Calculated properties

At the r2SCAN level, interstitial H paired with Al substituting for Rh in Rh (#225) (108-site supercell, 3.30 Å apart, sharing 3 host neighbours, H beside 6 Rh) shows a d$_{min}$(H-Rh) of 1.94 Å.